Compound, Space group, Functional, Result
LiCeBiS4, Imma, r2SCAN+rVV10, hole effective mass along the c axis 0.86 m0; effective mass of holes in the a direction 1.2 m0; hole eff. mass (b direction) 2.4 m0
gamma-aluminum hydride, -, r2SCAN shifted to the HSE06 gap, refractive index n along [100] at λ = 589 nm 1.92; RI at 589 nm (along b) 1.91; nc(589 nm) 1.97